Computed values

Cu5V2O10 [P21/c] by r2SCAN+U -> computed Kane energy at the minimum direct band gap 0.02 eV, computed energy of the absorption threshold above the fundamental gap 0.28 eV, birefringence value (Δn) at λ = 589 nm 0.422, refractive index at 589 nm 2.49
Ag2BeSiTe4 [I-4, No. 82], gap: HSE06, wavelength: 589, thickness: 500 by DFT-r2SCAN -> computed Kane energy at the minimum direct band gap 2.61 eV
ZnBeTe2 [P-4m2, No. 115] by r2SCAN+rVV10 -> computed Kane energy at the minimum direct band gap 0.83 eV
In2Se3 [P-3m1, No. 164] by DFT-r2SCAN -> computed Kane energy at the minimum direct band gap 0.46 eV
Na2ThF6 [P321, No. 150], gap: HSE06, wavelength: 150, thickness: 500 by DFT-r2SCAN -> computed Kane energy at the minimum direct band gap 0.00 eV
SrGe(BO3)2 [R-3, No. 148] by DFT-r2SCAN -> computed Kane energy at the minimum direct band gap 2.74 eV
stibioclaudetite (SbAsO3) by DFT-r2SCAN -> computed Kane energy at the minimum direct band gap 0.46 eV
Mn5O8 [C2/m, No. 12], gap: HSE06, wavelength: 589, thickness: 50 by r2SCAN+U -> computed Kane energy at the minimum direct band gap 0.22 eV